{"formula": "Re₅OsC₂", "sg": "P-6m2", "xc": "DFT-r2SCAN", "calculated E_gap [eV]": 0.00}
{"formula": "ReOCl₂", "sg": "C2/m", "xc": "r²SCAN+rVV10", "calculated E_gap [eV]": 0.00}
{"formula": "ZnVO3", "sg": "Cmcm", "xc": "DFT-PBEsol", "calculated E_gap [eV]": 0.99}
{"formula": "MnIrGa", "sg": "I-4m2", "xc": "DFT-r2SCAN", "calculated E_gap [eV]": 0.00}
{"formula": "AgAs₂O₆", "sg": "P3₁12", "xc": "DFT-r2SCAN", "calculated E_gap [eV]": 0.59}
{"formula": "Na₃Al₅P₆", "sg": "P31m", "xc": "r²SCAN+rVV10", "calculated E_gap [eV]": 1.80}
{"formula": "TaCoSb", "sg": "F-43m", "xc": "DFT-PBE", "calculated E_gap [eV]": 0.00}
{"formula": "Na₅VO₄F₂", "sg": "P2₁", "xc": "DD-r²SCANH", "calculated E_gap [eV]": 8.54}